r2SCAN+SOC gives the BaPtAl2(001) surface (#63) (11.0 Å film) a WF of 3.36 eV.
DFT-PBEsol predicts that Ni substituting for Rh in HfZrMoRh (F-43m) (1 in 8) has a substitution energy E_sub of 0.95 eV.
HISS predicts that the (110) surface of B2PAs (I-42d) (8.2 Å film) has a computed E_g of 1.71 eV.
hybrid DFT (HSE06) predicts that a neutral Cs vacancy (8-fold site) in Cs3CdCl5 (I4/mcm) (36-atom cell) has a computed maximum gap around the Fermi energy of 4.071 eV, a total spin moment per cell of 1 Bohr magnetons and a largest atomic spin magnetic moment of 0.347 Bohr magnetons.
PET-MAD-S 1.6 (machine-learned potential) gives Be3ZnTe2S2 (#35) a V/N of 19.6 A^3/atom.
DFT (LDA) gives a neutral Al-on-La antisite defect in LaRuPd2Al4 (#166) (32-atom cell) a DOS within ~0.4 eV of E_F of 0.455 states/eV per atom.
rVV10 gives a nanosheet of Mn2SSe2 (#166) (2 layers) an energy of cleavage of 0.48 J m⁻².
DFT (LDA) gives InGa4P2Sb3 (R3m) a DOS within ~0.2 eV of E_F of 0.038 states/eV per atom.
DFT (LDA) predicts that Zn at the Ag position (site 2 of 2) in Ag2SbAlTe4 (#82) (1 in 10) (remark: doubtful: it includes the strain energy of another functional's geometry) has a substitution energy E_sub of 0.02 eV.
SevenNet-0 (machine-learned potential) predicts that BaRhPdBi2 (#11) has a K_0 of 71 GPa.
hybrid DFT (HSE06) predicts that P at the Si position (site 3 of 4) in Ge5Si2 (#8) (1 in 12) has a computed maximum gap around the Fermi energy of 0.648 eV and a computed E_gap (HOMO-LUMO) of 0.000 eV.
DFT-PBEsol gives MgTi4N5 (Immm) a lowest optical phonon frequency at Γ (imaginary shown as negative) of 166.0 cm^-1.
DFT-PBEsol gives Se at the Te position (3-fold site) in KHTe (#1) (25% Se) (remark: doubtful: differences from other cells or methods may come from unequal k-meshes, smearings or other settings) a ΔV/V (per-atom volumes) of -5.574 %.
BEEF-vdW gives Ta substituting for Ca (11-fold site) in Ca2CuGe2 (C2/m) (1 in 12) a DOS within ~0.4 eV of E_F of 0.332 states/eV per atom.
DFT-PBEsol gives the TiRhAs(10-10) surface (#189) (22.3 Å film) a DOS within ~0.2 eV of E_F of 0.765 states/eV per atom.
LAK predicts that Sr2CaIn2As4 (#12) (remark: doubtful: it includes the strain energy of another functional's geometry) has an E_f of -0.93 eV/atom.
optB88-vdW gives Al5P2AsSb2 (Imm2) a hole eff. mass (directional harmonic avg.) of 0.322 m_0.
BEEF-vdW predicts that a sheet of SrH2S2 (P-3m1) (1 layer) has an energy of cleavage of 0.16 J m⁻².
DFT (r2SCAN) gives Sr2Pd6Sn (#12) a DOS within ~0.4 eV of E_F of 0.327 states/eV per atom, a polycrystalline shear modulus in the Voigt-Reuss-Hill approximation of 31.86 GPa, an isotropic Young's modulus in the Voigt–Reuss–Hill (VRH) scheme of 86.13 GPa, a Poisson's ratio (Hill) of 0.352, a polycrystalline longitudinal sound velocity of 4.037 km s⁻¹ and a shear sound speed (polycrystalline) of 1.932 km s⁻¹.
DFT (LDA) predicts that LaAuZn2Si (#44) has a DOS within ~0.2 eV of E_F of 0.363 states/eV per atom.
rVV10 predicts that Ga2PbBr6 (#146) has a computed maximum gap around the Fermi energy of 2.070 eV and a computed E_gap (HOMO-LUMO) of 2.070 eV.
DFT (r2SCAN) predicts that the (010) surface of CrZrTaC3 (Imm2) (8.9 Å film) has a DOS within ~0.2 eV of E_F of 0.318 states/eV per atom, a degree of spin polarisation around E_F of 44.08 % and a largest atomic spin magnetic moment of 2.417 Bohr magnetons.
optB86b-vdW gives a (110) slab of PdCuZnAl (about 11 Å thick, with Sn for the outermost Al) a WF of 4.62 eV.
HSE06+D3(BJ) gives a sheet of AuF2 (Cmce) (4 layers) (remark: doubtful: the k-mesh, or the interpolation on it, may be too coarse) a DOS within ~0.2 eV of E_F of 0.273 states/eV per atom.